DFT results

formula, system, functional, remark, result
α-AlF3(01-12) at its sixfold site, "ligand transfer F* + BCl3 → Cl* + BFCl2, which hands Cl to a top Al atom (originally bonded to 6 F), 1.92 nm² cell", ωB97M-V//r2SCAN+rVV10, not checked against measurements, E(most strongly bound state found) − E(separated reactants) -1.51 eV; reaction energy from the most strongly bound state found to the separated products 1.21 eV
"fluorinated monoclinic ZrO2(-111), with 18.0 F per nm²", "ligand transfer F* + AlCl(CH3)2 → Cl* + AlF(CH3)2, which hands Cl to a top Zr atom (originally bonded to 5 F and 3 O; already with 1 Cl in place of as many F), 1.33 nm² cell", r2SCAN+rVV10, "not checked against measurements; the starting surface has a lower form; the surface is metastable, as it has a lower form", E(most strongly bound state found) − E(separated reactants) -1.86 eV
fluorine-terminated bixbyite-type In₂O₃(111) with a F surface density of 3.4 nm⁻², "ligand transfer F* + Hacac → acac* + HF, which hands acac to a top In atom (originally bonded to 3 O and 3 F), 1.78 nm² supercell", HSE06-D3(BJ)//r2SCAN+rVV10, not checked against measurements, E(most strongly bound state found) − E(separated reactants) -1.48 eV
fluorinated w-ZnO(101̄0) (11.9 F/nm²), "ligand transfer F* + SiHCl(CH3)2 → Cl* + SiHF(CH3)2, which hands Cl to a top Zn atom (originally bonded to 4 F and 1 O), 1.34 nm² supercell", ωB97M-V//r2SCAN+rVV10, "not checked against measurements; the surface is metastable, as it has a lower form", E(most strongly bound state found) − E(separated reactants) -1.62 eV; reaction energy from the most strongly bound state found to the separated products 0.71 eV